DFT results

The reaction Hf(OtBu)4 → Hf(OtBu)3* + OtBu* (Hf(OtBu)4 = tetrakis(tert-butoxo)hafnium) on amorphous HfO2 with 6.7 OH per nm² (2.39 nm² cell, gas at 10 Pa) was studied in transition-state theory on optB88-vdW//r2SCAN+rVV10 (remark: r2SCAN+rVV10 missed its lab check on sticking probabilities; a higher saddle may lie on the way; an approximate top, which may be no true saddle; one patch of a glass that a learned potential made; with estimated vibrations), where its log10 k_fwd (k_fwd in s⁻¹, adsorbed reactant) at 250 °C equals 3.6. Within CCSD(T)//ωB97X-D3(BJ), the gas-phase dissociative ionization e⁻ + TiOCl → TiO⁺ + Cl + 2 e⁻ (remark: not checked against measurements; some of this molecule's thresholds have a large triples correction) is found to have a thermodynamic energy threshold E_thr at 0 K of 11.48 eV. C on Zr's site in HfZrO4 (Cmmm) was studied in HSE06 hybrid DFT (remark: the carriers may be the host's own; a charge may not be stable), where its highest stable charge state equals 4 e. HN(CH3)2 adsorbed on Ni-terminated δ-Ni2Si(100) (axes b < a < c) was studied in RPBE//rev-vdW-DF2 (remark: the same calculation in rev-vdW-DF2 missed its lab check on binding energies), where its adsorption free energy in the harmonic approximation at 200 °C and 10 Pa equals 0.52 eV, its adsorption free energy in the harmonic approximation at 300 °C and 10 Pa equals 0.77 eV and its adsorption free energy in the harmonic approximation at 400 °C and 10 Pa equals 1.02 eV. the decomposition of surface-bound SiI2N(CH3)2 to surface-bound N(CH3)2 and SiI2 on silicon-terminated Mo3Si(110) was studied in harmonic transition-state theory on rev-vdW-DF2 (remark: this method missed its lab check on barriers), where its log10 of the rate constant of the forward reaction in s⁻¹ at 200 °C equals 3.8, its log10 of the rate constant of the forward reaction in s⁻¹ at 300 °C equals 5.2, its log10 of the rate constant of the forward reaction in s⁻¹ at 400 °C equals 6.1 and its log10 of the site-normalized backward rate constant in s⁻¹ at unit coverages, 300 °C equals 7.5. Within r2SCAN meta-GGA, C on Si's site next to interstitial O in diamond cubic Si (Fd-3m) (charge 0) (remark: such values missed their lab check; one k-point can split like atoms by about 0.3 eV; the frozen core may make Si's shifts 10 to 20% too large) is found to have an average change in silicon 2p binding energy from its perfect-crystal value for 2 atoms 3.8 Å from the defect center (initial-state approximation) of -0.22 eV, a Si 2p EB(defective) − EB(pristine) in the initial-state picture for an atom 4.4 Å from the defect centre of 0.02 eV, a Si 2p EB(defective) − EB(pristine) in the initial-state picture for an atom 4.7 Å from the defect centre of -0.13 eV and a Si 2p EB(defective) − EB(pristine) in the initial-state picture for an atom 5.0 Å from the defect centre of -0.03 eV. substitutional F on the O site at the 180° domain wall lying in the (100) plane of tetragonal PbTiO3 (under SrTiO3 epitaxial constraint on a and b, charge state +1, defect at (0.5, 0, 0.5) in paraelectric-cell coordinates, wall area per defect 65 Å²) was studied in r2SCAN+rVV10, where its shortest bond distance around F at the energetically preferred domain-wall site equals 2.04 Å, its Bader partial charge of the fluorine atom at its most favorable site at the domain wall equals -0.81 e, its min. F bond length (preferred domain) equals 2.07 Å and its F Bader charge in the more stable domain equals -0.81 e. HCO on Rh(111) with 9.9 preadsorbed CO per nm² (slab cell with a surface area of 1.01 nm²) was studied in optB88-vdW//rev-vdW-DF2 (remark: the same calculation in rev-vdW-DF2 missed its lab check on clean surfaces; an adsorbed state may be short-lived), where its coverage-induced change in adsorption energy from the clean surface (positive if weaker) equals 0.36 eV. The complex formed by interstitial O and a C self-interstitial in 4H-SiC (4H polytype, charge +2, Cs symmetry, local vibrational mode: the 6th highest of 6 found about its light atoms, in a phonon gap) was studied in r2SCAN meta-GGA (remark: its lab check passed, but had no case like this; further local modes may be missing), where its ν_harm(¹⁸O) − ν_harm(¹⁶O) for isotopic substitution of the defect O equals -10.0 cm⁻¹ and its harmonic frequency shift on substituting ³⁰Si for ²⁸Si at a neighboring site 1.74 Å from the defect O atom equals -4.8 cm⁻¹. Within harmonic transition-state theory on RPBE//rev-vdW-DF2, the elementary step CH3C(C)CCH3* + O* → CH3C(C)CCH2* + OH* on Ru(0001) is found to have a log10(kf/s⁻¹) at 200 °C, per site at unit coverages of -1.6, a log10(kf/s⁻¹) at 300 °C, per site at unit coverages of 0.9, a log10(kf/s⁻¹) at 400 °C, per site at unit coverages of 2.6 and a log10 of the site-normalized backward rate constant in s⁻¹ at unit coverages, 300 °C of 4.6. A Ga atom occupying a Si lattice site in alpha-MoSi2 was studied in r2SCAN meta-GGA (remark: not checked against measurements), where its minimum principal component of the elastic dipole tensor (positive = expansive) equals 1.0 eV, its middle principal value of the elastic dipole tensor Pij (positive = expands the crystal) equals 1.0 eV and its P1 (elastic dipole principal values ordered P1 ≥ P2 ≥ P3, positive for dilatation of the crystal) equals 8.0 eV. Within r2SCAN meta-GGA, an O atom (bonded to 2 In and 2 Zn; 3.15 Å from the defect) at an O vacancy (charge 0; the missing O was bonded to 3 In; nearest metals In at 2.0 Å, Zn at 2.2 Å, In at 2.4 Å, In at 2.5 Å and In at 2.9 Å) in amorphous 5:1:3 indium-gallium-zinc oxide (remark: such values missed their lab check; a learned potential made the glass; the structure isn't a minimum in HSE06; it may ionize in a larger cell) is found to have a ¹⁷O quadrupole coupling C_Q (eQV_zz/h) of 3.08 MHz and an asymmetry parameter of the nuclear quadrupole interaction of 0.34.